First-principles data

formula	space group	case	theory	result
Zr3Co3GeSi2	No. 189	-	r2SCAN	D_calc 7.04 g/cm^3; ΔE vs. competing phases 51 meV atom⁻¹; atomization energy per atom 5.66 eV per atom; DOS at the Fermi level 0.36 per eV per atom
LaTaReO6	No. 118	-	r²SCAN, by a search for non-collinear orders	net magnetic moment (non-collinear calculation) 0.00 μB per formula unit
MnRhO2(SeO3)	No. 2	-	r²SCAN+U+rVV10	maximum on-site magnetic moment 3.28 μB; spontaneous magnetization 0.00 T; energy by which FM order is favored over the best competing order -26 meV per magnetic atom
rock-salt ThC	-	(100)-oriented surface	r2SCAN	work function 2.86 eV